Simulation summary

Crystal; Space group; Functional; Bulk modulus B0 [GPa]
LiCdInSe3; P1; HSE06 hybrid DFT; 37
FeCo2Pt5Ni2; P2/m; PET-OMat-S (machine-learned potential); 179
ordered Mg0.5Zn0.5Pt3; Fm-3m; DFT (PBEsol); 229
Ag8Cu; C2/m; EAM (force field); 109